DFT results

GaSrGeH (P3m1) / derived from G0W0@r2SCAN (with r2SCAN's spin-orbit coupling added) / computed absolute offset from 1.7 eV of the G₀W₀ energy gap Eg including spin-orbit interaction 0.46 eV